Computed values

Calculations on Ir4Bi3SbSe4 in R3 with r²SCAN yield an electron band mass of 0.31 mₑ.
Calculations on the (1 1 0) surface plane of Ta3TiVC5 in I4mm (slab thickness = 4.4 Å) with r²SCAN yield an average nearest-neighbour interatomic distance of 2.106 Å, a distance between the top and bottom atomic planes of the slab of 2.265 Å and a separation of the closest pair of atoms of 2.034 Å.
With LDA, we obtain for Nb substituting for Ti (8-fold site) in Cs4Ti3S14 in C2/c (1 in 6) a net spin magnetization integrated over the cell of 1.001 μB and a largest on-site spin moment of 0.341 μB.
Calculations on ordered HfAl0.5Ga2.5 in Cmmm with MACE-MPA-0 (machine-learned potential) yield an atomic volume of 17 A^3/atom.
Calculations on the neutral carbon vacancy (next to 4 Sc and 2 Ta) in ScTaC2 in Pmmn (supercell of 32 atoms) with r²SCAN yield a mean outward NN displacement Δr around the defect of 0.077 Å and a maximum atomic displacement in the host lattice of 0.141 Å.
Calculations on V substituting for Nb in ZrNbTe4 in P-3m1 (1 in 4) with PET-OMat-S (machine-learned potential) (remark: doubtful: it includes the strain energy of another functional's geometry) yield a substitution energy of 0.4 eV.
With HSE12, we obtain for the neutral selenium vacancy in a sheet of Hf3S2SeTe3 (supercell of 36 atoms) (remark: doubtful: the k-mesh, or the interpolation on it, may be too coarse) a calculated widest DOS gap near the Fermi level EF of 0.655 eV, a net spin magnetization integrated over the cell of 2 μB and a largest on-site spin moment of 0.128 μB.
Calculations on a neutral copper-on-silver antisite defect in AgCu6 in R-3 (supercell of 28 atoms) with v2-sregTM yield a mean density of states in a window of roughly ±0.4 eV centred on EF of 0.302 states/eV per atom.
Calculations on CuCrSnSe4 in Imma with r²SCAN yield a magnetization M of 0.4 Bohr magnetons per atom.
Calculations on La2PtPd2 in Immm with HSEsol yield a calculated band gap Eg of 0.0 eV.
Calculations on the (0 0 1) surface plane of HfGe in Fm-3m (slab thickness = 10.7 Å) with optB88-vdW yield a work function Φ of 4.5 eV.
Calculations on a two-dimensional (2D) nanosheet of HfSHBr in R3m (1 ML) with LDA yield a directional harmonic mean hole mass ⟨1/mh*⟩⁻¹ of 0.575 mₑ.
With r²SCAN+SOC, we obtain for the neutral gold vacancy (6-fold site) in La3Au8In3 in C2/m (supercell of 28 atoms) a mean density of states in a window of roughly ±0.4 eV centred on EF of 0.525 states/eV per atom.
With r²SCAN, we obtain for Au5Ga2SnPb in Cm a density of 12.89 g/cc, an average nearest-neighbour interatomic distance of 2.668 Å, a lattice parameter a of 13.46 Å, a b of 3.931 Å, a unit-cell parameter c of 9.656 Å and an angle β between the conventional lattice vectors a and c of 133.0 °.
Calculations on PuTa2Rh9 in P-3m1 with PET-OMat-S (machine-learned potential) yield a transverse sound velocity vt of the polycrystalline aggregate of 3.046 km/s and a θD^el of 408.5 K.
Calculations on HfTiGe in P31m with MS-PBEl yield a mean density of states in a window of roughly ±0.4 eV centred on EF of 0.615 states/eV per atom.
Calculations on the (0 1 0) surface plane of LiMgInO3 in Imm2 (slab thickness = 10.7 Å) with SCAN yield an EA of 2.8 eV.
With mBEEF, we obtain for In substituting for Hf in monoclinic HfO2 in P21/c (1 in 8) a net spin magnetization integrated over the cell of 1 μB and a largest on-site spin moment of 0.174 μB.
With PET-MAD-S 1.6 (machine-learned potential), we obtain for the (0 0 1) surface plane of antiferroelectric sodium cyanide (slab thickness = 4.9 Å) an E_surf of 0.5 J/m^2.
With HSE06, we obtain for a sulfur dopant on a nitrogen site (site 3 of 4) in Ta3Nb4C3N4 in P3m1 (dopant: S, 8.33%) a mean density of states in a window of roughly ±0.4 eV centred on EF of 0.312 states/eV per atom.
With optB86b-vdW, we obtain for Ru2ZnAl3 in P4/mmm (remark: doubtful: it includes the strain energy of another functional's geometry) a formation energy of -0.5 eV/atom.
Calculations on a slab model of the (001) surface of In2HfO5 (thickness: approx. 11 Å, indexing: ordered cell, substitution: Ga for outermost In) with N12-SX yield a calculated direct band gap of 3.974 eV.
With LDA, we obtain for Ti2CoGa3 in P63/mmc a calculated band gap Eg of 0.0 eV.
With PBEsol, we obtain for a cadmium dopant on an yttrium site in M'-type yttrium tantalate (1 out of 4) a net spin magnetization integrated over the cell of 0.988 μB and a largest on-site spin moment of 0.125 μB.